Simulation summary

Crystal & Space group & Functional & Remark & Formation energy per atom [eV atom⁻¹] \\
\hline
tetragonal Mo₂Ru & I4/mmm, #139 & PET-OMAD-S (machine-learned potential) & - & 0.22 \\
rhombohedral Mo₃Sb₂V₃ & R32, #155 & AM05 & doubtful: it includes the strain energy of another functional's geometry & -0.14 \\
Co2Cu2Al3 & I4mm & GGA-PBEsol & - & -0.34 \\
rhombohedral SeTe₂Y₄ & R3̄m, #166 & MACE-MPA-0 (machine-learned potential) & - & -1.25 \\
SbVO4 & Cmc21 & GGA-PBEsol & - & -1.89 \\
rhombohedral Ga₃InSe₄ & R3m, #160 & rev-vdW-DF2 & - & -0.52 \\
rhombohedral C₄Ta₂TiV & R3m, #160 & r²SCAN & - & -0.77 \\
orthorhombic Al₂Pd₅Zn & Cmmm, #65 & AM05 & doubtful: it includes the strain energy of another functional's geometry & -0.74 \\
orthorhombic B₂CrMo & Amm2, #38 & r²SCAN & - & -0.41 \\
trigonal Ge₂PbSe₂Te & P3m1, #156 & rMS-RPBEl & - & -0.18 \\
orthorhombic Al₅SiSr₄ & Amm2, #38 & rMS-RPBEl & doubtful: it includes the strain energy of another functional's geometry & -0.25 \\
monoclinic CoF₄Pb & C2/m, #12 & r²SCAN & - & -2.33 \\
monoclinic HfS₆SnTi & Cm, #8 & HSE06+D3(BJ) & doubtful: it includes the strain energy of another functional's geometry & -1.28 \\
Pd2CoIn & P4/mmm & MACE-MPA-0 (machine-learned potential) & - & -0.17 \\
Ge3N & Cmmm & optPBE-vdW & - & 0.47 \\
tetragonal CuMnO₃SeSr₂ & P4/nmm, #129 & GGA-PBEsol & - & -1.98 \\